First-principles data

Task: estimate the r²SCAN ΔSCF on r²SCAN+rVV10 geometries result for a surface Cu atom (bonded to 9 Cu, and to I of the adsorbate; level with the adsorbate-free surface's top heavy atom; one of 2 alike) beside intact adsorbed EtI on bare Cu(111) (coverage 1.14 per nm²) (remark: its lab check passed, but had no case like this).
Answer: EB(Cu 2p3/2) (EF = 0, calibrated to one experimental line) 932.71 eV, Cu 2p3/2 BE shift from the substrate signal -0.10 eV, initial-state contribution to the Cu 2p3/2 core-level shift relative to the substrate peak -0.20 eV and final-state contribution to the Cu 2p3/2 core-level shift relative to the substrate peak 0.10 eV